Within r²SCAN+rVV10, Ni2TlS2 (I4/mmm) is found to have a density of states within about 0.2 eV of the Fermi level of 0.881 states/eV per atom. Si4GeC3 (P-43m) was studied in DFT (PBE) (remark: doubtful), where its density of states within about 0.4 eV of the Fermi level equals 0.109 states/eV per atom. Within revPBE, GeSi4C (Imm2) is found to have a density of states within about 0.2 eV of the Fermi level of 0.033 states/eV per atom. ordered Ga0.25Al0.75P0.25Sb0.5As0.25 (Pm) was studied in r2SCAN meta-GGA, where its lattice constant a equals 6.808 Å, its lattice constant b equals 4.132 Å and its lattice constant c equals 7.169 Å. The (010) surface of HfTiN2 (C2/m) (4.6 Å film) was studied in PET-OMAD-S (machine-learned potential), where its surface energy equals 3.0 J/m2. Within DFT (PBE), a MoHfN2(11-20) slab (P-6m2) (7.4 Å film) is found to have a surface energy of 2.1 J/m2. an Al3Ni2Co(10-10) slab (P-3m1) (10.5 Å film) was studied in DFT (PBEsol), where its work function equals 4.5 eV. MgZnO2 (P4/mmm) was studied in DFT (PBE), where its highest zone-centre vibration of the computed cell equals 478.0 cm⁻¹ and its energy of mixing from MgO and ZnO in the Fm-3m structure equals -6.451 meV/atom. Within DFT (PBEsol), a GaLiAu(110) slab (F-43m) (10.6 Å film) is found to have a mean distance to the nearest neighbour of 2.548 Å, a distance between the film's outermost nuclei of 9.074 Å and a shortest distance between two atoms of 2.493 Å. a Ta2O5(010) slab (Pmmn) (6.5 Å film) was studied in SevenNet-0 (machine-learned potential), where its surface energy equals 0.6 J/m2. A neutral O-site vacancy (V_O) (4-fold site) in Hf3GeO8 (P-43m) (24-atom cell, from the pure elements) was studied in DFT (PBE), where its formation energy equals 4.1 eV. Within DFT (PBE), RhIrO4 (Cmmm) (remark: doubtful) is found to have an energy of mixing from RhO2 and IrO2 in the P42/mnm structure of -20.55 meV/atom.